Calculated properties

Ti5Cu6Al (space group Immm), -0.8% biaxial strain in the (010) plane; EAM (force field) (remark: doubtful: it relaxed to a cell whose proportions differ from the given one's by over 8%); E_strain 0.066 meV atom⁻¹; mean biaxial stress (tension positive) -0.091 GPa
cubic magnesium germanide, [001] axis strained uniaxially by +1%; SevenNet-0 (machine-learned potential); E_strain 0.382 meV atom⁻¹; uniaxial stress (tension positive) 0.558 GPa
B₇N₄P₃ (space group I-4m2, tetragonal), +3% strain along [100], no Poisson relaxation; PET-MAD-S 1.6 (machine-learned potential); E_strain 10.93 meV atom⁻¹; uniaxial stress (tension positive) 13.97 GPa
Zn3STe2 (space group C222), -1.5% biaxial strain in the (001) plane; Stillinger-Weber (force field) (remark: doubtful: it relaxed to a cell whose proportions differ from the given one's by over 8%); E_strain 3.118 meV atom⁻¹; mean biaxial stress (tension positive) -1.390 GPa
FeCo3Ni3 (space group P63/m), -3.6% biaxial strain in the (0001) plane, other dimensions held; EAM (force field); E_strain 42.64 meV atom⁻¹; mean biaxial stress (tension positive) -18.91 GPa
ZnHgSSe (space group P3m1, trigonal), under biaxial strain of -4.5% in the (10-10) plane; vdW-DF-C09; E_strain 22.83 meV atom⁻¹; mean biaxial stress (tension positive) -3.513 GPa
intermetallic Hf₃Zr₃GaBi₂ (space group P-62m, hexagonal), (11-20) biaxial strain, ε_∥ = +4.5%, ε_⊥ = 0; MACE-MPA-0 (machine-learned potential); E_strain 56.21 meV atom⁻¹; mean biaxial stress (tension positive) 8.026 GPa
B₂NSb, isolated sheet, +2.25% in-plane biaxial strain; PET-MAD-S 1.6 (machine-learned potential); E_strain 10.34 meV atom⁻¹; avg. in-plane σ_2D (tension > 0) 2.174 N/m
TiNBr (space group R-3m), +1.5% biaxial strain in the (0001) plane, other dimensions held; r2SCAN+D3(BJ); E_strain 4.945 meV atom⁻¹; mean biaxial stress (tension positive) 3.364 GPa
beta-tellurium trioxide, applied [1-100]–[11-20] shear of +6.75%; SevenNet-l3i5 (machine-learned potential); E_strain 17.00 meV atom⁻¹; shear stress component 6.645 GPa
intermetallic CoNi₃Sn₂ (space group P-3m1, trigonal), under biaxial strain of -2.4% in the (0001) plane; PET-OMat-S (machine-learned potential); E_strain 18.64 meV atom⁻¹; mean biaxial stress (tension positive) -9.050 GPa
VW₄Ge₃ (vanadium tungsten germanide) (space group I4/mcm, tetragonal), under biaxial strain of +1.5% in the (001) plane; r2SCAN; E_strain 9.186 meV atom⁻¹; mean biaxial stress (tension positive) 6.628 GPa